Simulation summary

ZnMn3Te4 (space group I-42m, #121) / HSE / calculated bandgap 2.62 eV
AlSbO4 (space group I41md, #109) / DD-r²SCANH with spin-orbit coupling / calculated bandgap 4.97 eV